Q: What does DFT-r2SCAN give for interstitial C in Ta2N (P-31m) (another low site, C next to 6 Ta, host N displaced off the lattice sites, 2.14 Å from the nearest ideal Ta site) (remark: rough, from a coarse k-mesh)?
A: The relaxation volume is 3.8 Å³.

Q: What does DD-PBE0 on HSE06 geometries give for the (N_O + N_O) complex in bixbyite Y2O3 (charge -1, spin 1/2, about C2 symmetry, nucleus: Y with 5 O at 2.24 to 2.37 Å and 1 N at 2.28 Å, 2.28 Å from the atom with the most spin, mean of 2 alike) (remark: this charge is never the stable one)?
A: The net spin on the atom (in its Voronoi cell) is -0.003 electrons.